Calculated properties

Compound  System  Theory  Remark  Result
clean Si(111)-2×2 with adatoms  reaction Si2H6(g) → SiH3* + SiH3* (dissociative adsorption; SiH3 goes to the Si adatom and SiH3 to the Si rest atom) at an adatom and the nearest rest atom (bare Si and bare Si), 1.54 nm² cell  transition-state theory on RPBE//r2SCAN+rVV10  r2SCAN+rVV10 missed its lab check on barriers  base-10 logarithm of the per-site rate (s⁻¹, per free site) of barrier crossing from the gas at 1 Torr and 400 °C -3.6; base-10 logarithm of the per-site rate (s⁻¹, per free site) of barrier crossing from the gas at 1 Torr and 600 °C -2.2; base-10 logarithm of the per-site rate (s⁻¹, per free site) of barrier crossing from the gas at 1 Torr and 800 °C -1.3; base-10 logarithm of the per-site rate (s⁻¹, per free site) of barrier crossing from the gas at 1 Torr and 1000 °C -0.7
α-cristobalite SiO2(101) with 4.9 F per nm²  etch step (*O)3SiF + CF2(g) → (*O)2SiF-CF2-*O (CF2 inserting into the Si-O back bond), 1.63 nm² cell  transition-state theory on HSE06-D3(BJ)//r2SCAN+rVV10 with a ωB97M-V cluster correction  r2SCAN+rVV10 missed its lab check on barriers  log10 reaction rate (s⁻¹ per free site, from gas, 1 Torr, 25 °C) -10.5; log10 reaction rate (s⁻¹ per free site, from gas, 1 Torr, 250 °C) -5.6; log10 reaction rate (s⁻¹ per free site, from gas, 1 Torr, 600 °C) -2.8; log10 of the rate constant in s⁻¹ for passage from the adsorbed state through the TS at 25 °C -3.2; log10 of the rate constant in s⁻¹ for passage from the adsorbed state through the TS at 250 °C 2.6